With rVV10, we obtain for ordered VSe0.25S1.75 in R3m an alloy formation enthalpy from the R-3m parent compounds VSe2 and VS2 of -1.718 meV atom⁻¹ and a Voigt-Reuss-Hill Poisson ratio ν_VRH of 0.270.